ZrMoN (space group P4/nmm, tetragonal); DFT-LDA; formation enthalpy -1.40 eV atom⁻¹
Mg2Si2SbP3 (space group C2, monoclinic); HSE; formation enthalpy -0.37 eV atom⁻¹
ScZr3N4 (space group Pm-3m, cubic); GGA-PBEsol; formation enthalpy -2.00 eV atom⁻¹
ZrVP (space group Pnma, orthorhombic); r2SCAN+rVV10; formation enthalpy -1.24 eV atom⁻¹
Mg31RuC48 (space group Cm, monoclinic); r²SCAN; formation enthalpy 0.14 eV atom⁻¹
SmPt3B (space group P4mm, tetragonal); r²SCAN; formation enthalpy -1.00 eV atom⁻¹
KNbS2 (space group P6_3/mmc, hexagonal); r²SCAN; formation enthalpy -1.39 eV atom⁻¹
Ba2Cd2(PO4)2(SeO3) (space group P2_1/c, monoclinic); r²SCAN; formation enthalpy -2.30 eV atom⁻¹
CsTeF5 (space group Pnma); r2SCAN+rVV10; formation enthalpy -2.63 eV atom⁻¹
In7V8MoO28 (space group P1, triclinic); r2SCAN+U; formation enthalpy -2.20 eV atom⁻¹
RuSb3 (space group Im-3); r²SCAN; formation enthalpy -0.15 eV atom⁻¹
TaPdPt2 (space group Pmmn, orthorhombic); r2SCAN+rVV10; formation enthalpy -0.73 eV atom⁻¹
NdPdPt2B (space group P4mm); r²SCAN; formation enthalpy -0.87 eV atom⁻¹
Sc2Co3Ge5 (space group Cmc21); r²SCAN; formation enthalpy -0.42 eV atom⁻¹
TmNiSb (space group F-43m, cubic); r²SCAN; formation enthalpy -1.02 eV atom⁻¹
LaSnO (space group P4/nmm, tetragonal); r²SCAN; formation enthalpy -2.36 eV atom⁻¹
NaMoO2(AsO4) (space group Pna2_1, orthorhombic); r²SCAN; formation enthalpy -1.80 eV atom⁻¹
YIn2Te4 (space group R-3m, rhombohedral); r2SCAN+rVV10; formation enthalpy -0.79 eV atom⁻¹
ilmenite-type CuVO3 (space group R-3); r²SCAN; formation enthalpy -1.93 eV atom⁻¹
Ni9O10 (space group P-1); r2SCAN+U; formation enthalpy -1.14 eV atom⁻¹
Ge5Se4S (space group C2/m); r²SCAN; formation enthalpy -0.13 eV atom⁻¹
Y8Ti4Sn3GeO28 (space group P2/m, monoclinic); r2SCANh; formation enthalpy -3.27 eV atom⁻¹
Sc2AsTe (space group R-3m, rhombohedral); r2SCAN+rVV10; formation enthalpy -1.53 eV atom⁻¹
defect chalcopyrite CdAl2Se4 (space group I-4); r2SCAN+rVV10; formation enthalpy -0.95 eV atom⁻¹
In2Ga4O9 (space group C2/m, monoclinic); r²SCAN; formation enthalpy -2.00 eV atom⁻¹
orthorhombic Ni4Nb2O9 (space group Pbcn, orthorhombic); r²SCAN; formation enthalpy -1.99 eV atom⁻¹
CuPd5Se8 (space group C2/m); r²SCAN; formation enthalpy -0.28 eV atom⁻¹
AgCuAl2Te4 (space group I-4), no spin; HSE06+D3; formation enthalpy -0.39 eV atom⁻¹
Pb2SiS6 (space group Ibam); r2SCAN+rVV10; formation enthalpy -0.25 eV atom⁻¹
NiRh18Zn10B8 (space group P4/mbm, tetragonal); r²SCAN; formation enthalpy -0.44 eV atom⁻¹
Zr3Sn2 (space group P4/mbm, tetragonal); r²SCAN; formation enthalpy -0.57 eV atom⁻¹
Ni4HgSb12 (space group Im-3); r2SCAN+rVV10; formation enthalpy -0.12 eV atom⁻¹